DFT results

Crystal & Space group & Method & Elastic shear modulus [GPa] & E-modulus [GPa] \\
\hline
tetragonal AgIrMg$_{2}$ & P4/mmm & r2SCAN+rVV10 & 48 & 125 \\
triclinic GaCo$_{4}$Fe$_{7}$ & P-1 & DFT-r2SCAN & 98 & 249 \\
cubic double perovskite TaAlSr$_{2}$O$_{6}$ & - & DFT-r2SCAN & 119 & 296 \\
rhombohedral Bi$_{4}$SeS$_{5}$ & R-3m & r2SCAN+rVV10 & 21 & 53 \\
Mn2Ga3 & P4/m & DFT-r2SCAN & 58 & 144 \\
triclinic Ti$_{3}$MgLa$_{2}$Ca$_{2}$O$_{12}$ & P1 & DFT-r2SCAN & 92 & 231 \\
orthorhombic OsScB$_{2}$ & Pnma & DFT-r2SCAN & 140 & 351 \\
CaIn & I4/mmm & r2SCAN+rVV10 & 25 & 62 \\
orthorhombic Hf$_{2}$MgN & Cmcm & DFT-r2SCAN & 74 & 184 \\
triclinic Mo$_{15}$BiY$_{16}$O$_{48}$ & P-1 & r2SCAN+U & 69 & 184 \\
Ti2Ni & Fd-3m & DFT (LDA) & 42 & 115 \\
cubic RuMgSb & F-43m & r2SCAN+rVV10 & 36 & 98 \\
La3Ga & Pm-3m & DFT-PBEsol & 21 & 54 \\
Sr3SiO5 & P4/ncc & DFT-r2SCAN & 51 & 121 \\
triclinic Ir$_{8}$TiNi$_{7}$La$_{16}$O$_{48}$ & P-1 & r2SCAN+U & 53 & 143 \\
orthorhombic CuPd$_{3}$Ba$_{4}$ & Pmm2 & r2SCAN+rVV10 & 14 & 37 \\